Calculated properties

Formula; Space group; Case; Method; Mean density of states in a window of roughly ±0.4 eV centred on E_F [states/eV per atom]
ordered Ta1.25Nb0.75C; Cm; W incorporated on the Nb sublattice (site 1 of 3), dopant: W, 11.1%; DFT-r2SCAN; 0.291
PdRhTi4; P4/mmm; neutral Rh monovacancy, 54-atom host supercell; DFT-HSE06; 0.508
L12 Rh3Ti; -; -; optB86b-vdW; 0.901
AlCu5P; P4/mmm; Te incorporated on the P sublattice, sublattice concentration 1/4; r2SCAN+SOC; 0.310
rock-salt TaC; Fm-3m; S substituting for C, 1 in 27; DFT-HSE06; 0.273
TaPt2S3Se3; P3m1; neutral O interstitial, 36-atom cell; HSE06+D3(BJ); 0.098
covellite CuS; P63/mmc; -; DFT (LDA); 0.332
CrOs5V6; Immm; -; DFT-HSE06; 0.789